First-principles data

Crystal & Space group & Case & Theory & Remark & ω$_{max}$(Γ) [1/cm] \\
\hline
C$_{6}$Hf$_{3}$NbTa$_{2}$ & P-3m1 & - & PET-OMAD-S (machine-learned potential) & without LO-TO splitting & 693 \\
ordered GaP$_{0.2}$As$_{0.8}$ & I-4m2 & (001) plane strained biaxially by -0.8% & GFN1-xTB (tight binding) & without LO-TO splitting & 318 \\
AlBN$_{2}$ & P3m1 & under 2.5 GPa pressure & r²SCAN & without LO-TO splitting & 1031 \\
Sn3Ge3Si2 & P3m1 & - & HSE06 & without LO-TO splitting & 446 \\
TaMo2AlB8 & P6/mmm & - & PBEsol & without LO-TO splitting & 891 \\
PdPtScZn & I-4m2 & - & PBEsol & without LO-TO splitting & 263 \\
HfSnO4 & Cmmm & at 3 GPa & r²SCAN & without LO-TO splitting & 801 \\
Al$_{2}$In$_{3}$P$_{2}$Sb$_{3}$ & R3m & (0001)-plane biaxial strain: +3%, cell clamped out of plane & GAM & without LO-TO splitting & 397 \\
Ti3Ir2NiAl3 & P-62m & +4.5% biaxial strain in the (0001) plane & PBEsol & without LO-TO splitting & 325 \\
ordered Cd$_{0.75}$Zn$_{0.25}$Pt & I4/mmm & - & PBEsol & without LO-TO splitting & 194 \\
I$_{2}$MoO$_{2}$ & C2/c & under 6 GPa pressure & rVV10 & without LO-TO splitting & 838 \\
HfIn$_{3}$Ti$_{2}$ & P-3m1 & - & PBEsol & without LO-TO splitting & 214 \\